{"formula": "hexagonal calcium fluoride phosphate (Ca5(PO4)3F)", "sg": "P63/m", "xc": "B3LYP", "elastic stiffness c33 [GPa]": 175, "elastic stiffness c44 [GPa]": 31.1, "elastic stiffness c66 [GPa]": 47.1, "measured": "C33 178 GPa (apatite), C44 44.3 GPa (apatite), C66 49.5 GPa (fluorapatite, sonic velocity)"}
{"formula": "argyrodite-type Ag7AsS6", "case": "structure from r2SCAN relaxation", "xc": "B3LYP", "calculated smallest direct gap [eV]": 1.81}
{"formula": "1T-zirconium disulfide", "xc": "r²SCANh", "calculated smallest direct gap [eV]": 2.59}
{"formula": "fcc iridium", "sg": "Fm-3m", "xc": "DFT-PBEsol", "isotropic modulus of rigidity [GPa]": 243, "Young's modulus of a randomly oriented polycrystal [GPa]": 604, "isotropic Poisson's ratio": 0.241, "elastic stiffness c11 [GPa]": 647, "elastic stiffness c12 [GPa]": 260, "elastic stiffness c13 [GPa]": 260, "measured": "shear modulus 200 GPa, Young's modulus 517 GPa (fcc, 293 K, static), Poisson's ratio 0.26 (fcc, 293 K), C11 580 GPa (single crystal, 300 K), C12 242 GPa (single crystal, 300 K)"}